Calculated properties

We ran HSE06 ΔSCF on r²SCAN+rVV10 geometries on a Sn atom (in C4H13N2OSn; bonded to O and 2 N, and to O of the surface) of the adsorbed product of the step O-Sn(NMe2)3* + H2O → O-Sn(NMe2)2(OH)* + HNMe2 (earlier: Sn(NMe2)4 binds at O-H and loses NMe2 as HNMe2) on (101) surface of α-cristobalite SiO₂ with a single-silanol density of 4.9 nm⁻² (adsorbed at an areal density of 0.61/nm²) (remark: not checked against measurements; the product may have lower forms) and found that its core-level Sn 3d5/2 binding-energy shift (relative to Sn bonded to 4 N in gaseous Sn(NMe2)4) is 1.37 eV.